Simulation summary

## tetragonal Ta2Si (ditantalum silicide) (I4/mcm, No. 140)
HSE06 results
density of states within about 0.2 eV of the Fermi energy: 0.384 states/eV per atom

## Hf3ZrN2Te2 (P3m1)
MACE-MPA-0 (machine-learned potential) results
E_f: -1.1 eV/atom

## rhombohedral BaLi4As2 (R-3m, No. 166)
LDA results
remark: doubtful: it includes the strain energy of another functional's geometry
E_f: -0.9 eV/atom

## M-fergusonite lutetium niobate, (001)-plane biaxial strain: +4.5%
optB86b-vdW results
strain energy E_s: 16.55 meV/atom
average in-plane stress (σ_xx + σ_yy)/2 (tensile > 0): 2.125 GPa